First-principles data

- baddeleyite-type HfO2, complex of a W-on-Hf substitution and an O vacancy (W_Hf–V_O), on the O site with 3 Hf neighbours at a mean 2.08 Å, net spin 3 μB at charge -1 and 2 μB at charge -2: DD-r2SCAN (remark: the spin is unsure; the host also self-traps holes; such values missed their lab check) vertical optical emission energy, defect to valence band, charge -2 before capture 4.42 eV, vertical optical ionization energy, hole to the valence band, initial charge state -1 6.48 eV
- 4H-SiC (P63mc, #186), complex of a F-on-C substitution and a Mg-on-Si substitution (F_C–Mg_Si), 4H polytype, charge 0, spin 1/2, on the hexagonal site of C and the quasi-cubic site of Si, about C1 symmetry, nucleus: Si with 4 C at 1.88 to 1.89 Å, 2.92 Å from the atom with the most spin: DD-PBE0 on HSE06 geometries (remark: this charge is never the stable one) N↑ − N↓ in the atom's Voronoi cell 0.022 electrons
- HfO2/SiO2 gate stack on Si0.75Ge0.25(001) biaxially strained to Si, Si atom (bonded to 2 O at 1.61 to 1.89 Å, 1 S at 2.06 Å and 1 Si at 2.35 Å; bonded to the added S; at the Si0.75Ge0.25/SiO2 interface at the channel's upper face) at a Si dangling bond (backed by one Ge, one O and one Si) with added S (charge +1; at the Si0.75Ge0.25/SiO2 interface at the channel's upper face) in a stack: PBEsol ΔSCF on HSE06 geometries (remark: atoms' shifts narrowly missed their lab check; one small model of the interface; the alloy is an ordered stand-in; the defect has rebonded away from its first site; the frozen core made Si's shifts 12% too large in test molecules) Si 2p XPS peak shift towards higher binding energy from the mean peak position inside defect-free Si0.75Ge0.25 2.40 eV, ΔE_init(Si 2p) relative to the mean binding energy inside defect-free Si0.75Ge0.25 1.96 eV, total Si 2p BE shift minus its initial-state part (ref. mean line inside defect-free Si0.75Ge0.25) 0.44 eV
- an O vacancy near the interface of amorphous La2O3 on amorphous HfO2, 5.7 Å into the amorphous La2O3 from interface 1, at a site bonded to 4 La: DFT-r2SCAN (remark: one site in one model; a metastable level in HSE06; the glass itself may hold the carrier; the defect moves or rebonds away from this site; a nearby site is lower; a lower state of another sort isn't counted; not converged with the cell's size; a lower structure may be missing; the same calculation in HSE06 missed its lab check) defect level (+2/+1) above E_V of a-La2O3 3.49 eV
- amorphous indium gallium zinc oxide with an atomic ratio of In:Ga:Zn = 10:1:1, O atom (bonded to 4 In; 2.82 Å from the defect) at an O vacancy holding one H (charge -1; as H on metal; the missing O was bonded to 4 In; nearest metals In at 1.7 Å, In at 1.9 Å, In at 2.6 Å, In at 2.6 Å and In at 4.0 Å): DFT-r2SCAN (remark: not checked against measurements; a learned potential made the glass; it may ionize in a larger cell; metals trap two of the electrons, and in HSE06 such forms are almost never as stable as charge +1; without the cell's charged background, about 0.2 eV higher per unit of positive charge; with the core hole its sign may differ) O 1s binding energy shift in the initial-state approximation, relative to the O mean in the pristine film 0.06 eV, O 1s binding energy shift in the initial-state approximation, relative to the same atom without the defect -0.18 eV
- missing O atom near the interface of SiO2 with 4H-SiC(1-100), 2.0 Å into the amorphous SiO2 from interface 1, at a site bonded to 2 Si: HISS (remark: one site in one model; one charge is only metastable; a nearby site is lower; a lower state of another sort isn't counted; the same calculation in HSE06 missed its lab check) ε(+2/0) − E_VBM, 4H-SiC -0.12 eV, ε(+1/0) − E_VBM, 4H-SiC -0.42 eV
- am-Ga2O3, O atom (bonded to 3 Ga; 3.04 Å from the defect) at interstitial H (charge -1; as H on metal; nearest metals Ga at 1.5 Å, Ga at 2.4 Å, Ga at 3.1 Å, Ga at 3.2 Å and Ga at 3.3 Å): DFT-r2SCAN (remark: not checked against measurements; a learned potential made the glass; usually not the lowest form at this charge; without the cell's charged background, about 0.2 eV higher per unit of positive charge; with the core hole its sign may differ) O 1s binding energy shift in the initial-state approximation, relative to the O mean in the pristine film 0.04 eV, O 1s binding energy shift in the initial-state approximation, relative to the same atom without the defect -0.20 eV
- amorphous In-Ga-Zn oxide (In:Ga:Zn = 1:2:1), Ga atom (bonded to 4 O; 2.77 Å from the defect) at interstitial H (charge +1; as a hydroxyl; nearest metals Ga at 2.4 Å, Ga at 2.8 Å, Ga at 2.8 Å, Zn at 2.8 Å and Ga at 2.9 Å): HSE06 on r2SCAN geometries (remark: such values missed their lab check; a learned potential made the glass; includes a lasting rearrangement of the glass) ⁷¹Ga quadrupolar coupling constant C_Q -6.7 MHz
- the aqueous equilibrium [Sr(H2O)9]²⁺ + Br⁻ ⇌ [SrBr(H2O)6]⁺ + 3 H2O: LC-ωPBE-D3(BJ)/SMD//B3LYP-D4 with no outer waters (remark: the same calculation in ωB97M-V/SMD missed its lab check; the method's mean absolute error on like measurements is 10.4 log units) log10 of the complex formation constant at 25 °C 4.4
- CH3OH on Ru(10-15) in the presence of preadsorbed EtCp (1.8 ligands/nm²), 1.69 nm² cell: optB88-vdW//rev-vdW-DF2 (remark: the same calculation in rev-vdW-DF2 missed its lab check on clean surfaces; the clean surface's cell may differ in width) ΔΔE_ads vs. clean surface (positive = weaker binding) 0.24 eV
- a-Si2N2O with 1.7 NH2/nm², 3.4 OH/nm² and 3.4 NH/nm², Ga atom (bonded to 3 C, and to O of the surface) of intact adsorbed GaMe3, coverage 0.85 per nm²: r2SCAN on r2SCAN+rVV10 geometries (remark: one small patch, and a learned potential made the glass; the surface is metastable, as it has a lower form) atoms-in-molecules (AIM) charge on Ga in the ground state 1.34 e, atoms-in-molecules (AIM) charge on Ga with the core vacancy present and its charge counted 1.62 e, Bader electron gain ΔN of the adsorbate in response to core ionization (overestimates the transferred charge) 0.13
- non-crystalline SiOCN with 11 atom % H (represented by Si40O40N18C10H14), reaction Si-N + CH3OH → Si-OCH3 + H-N of one molecule with one Si-N bond, at one 1.78 Å bond picked as typical, with the attacked Si bonded to 1 O, 2 N and 1 C, and the leaving N to 3 Si at angles of 109° and 126° to the bond: rev-vdW-DF2 on r2SCAN+rVV10 geometries (remark: barely checked against measurements; the glass is a bond-switching model; probably about 0.2 eV too low, to judge by coupled cluster on molecules; the attacked bond doesn't fully break; a higher saddle may lie on the way) transition state energy E_TS (referenced to the free gas and pristine glass) 2.25 eV, activation energy E_a from the lowest-energy pre-reaction state at the bond 2.31 eV
- rock-salt CaO supercell with 8 of its 16 Ca atoms replaced by Ba, one quasi-random cell, stress-free, space group P1, pseudocubic axes a ≤ b ≤ c, single domain at 0 K and fixed strain: DFT-PBEsol (remark: not checked against measurements; the field probably drives it into or near another form) ε_r along b between E = −1 and +1 MV/cm 61.2, induced polarisation along the b axis at 1 MV/cm, in the stiffer sense 2.53 μC cm⁻², b-axis energy storage density (ESD) at 1 MV/cm in the stiffer sense 1.22 J/cm³, induced dipole moment per unit volume at 1 MV/cm along the dielectrically softer sense of b 8.14 μC cm⁻², energy storage density at 1 MV/cm along b, in the softer direction 4.79 J/cm³
- reaction chd* → cyclo[CH2CHCHCHCHCH]* + H* on Mo(110) precovered with 1.7 PhEt per nm², 1.75 nm² cell, PhEt: ethylbenzene, chd: 1,3-cyclohexadiene: rev-vdW-DF2 (remark: this method missed its lab check on clean surfaces' barriers; the layer rearranges into a higher form than its reference, and a lower one may exist; the search may have missed a lower arrangement of the layer; the clean surface's cell may differ in width) TS energy shift, covered minus clean surface, gas-referenced 0.49 eV
- hydroxylated α-Al2O3(0001) surface with 15.3 bridging OH groups per nm², band of the symmetric Si-O stretch of O bonded to C and Si (mixed with the skeletal bend at Si bonded to C and three O; the higher in wavenumber of 2 such; one mode per cell) at the reacting site after the step O-H* + SiPh(OMe)3 → O-SiPh(OMe)2* + MeOH, 1.4 nm² cell: DFT-PBEsol (remark: the product may have lower forms) mean length of the bonds involved in the stretch 1.665 Å
- otherwise H-terminated Si(001)-2×1, band of the scissor of GeH2 bonded to Ge and Si (one mode per cell) at the reacting site after the step Ge2H6(g) → Ge2H5* + H* (at the two atoms of one dimer (bare Si and bare Si)), 2.4 nm² cell: r2SCAN+rVV10 (remark: not checked against measurements; the product may have lower forms) I_IR per cell (E ⊥ surface) 16 km/mol